First-principles data

cristobalite-like BPO4, under an applied pressure of 4.5 GPa / PBE0@PBE / theoretical minimum direct band gap: 10.96 eV
ordered Li2Te0.75S0.25 in Pm-3m / DFT (LDA) / directional harmonic mean hole mass ⟨1/mh*⟩⁻¹: 0.488 mₑ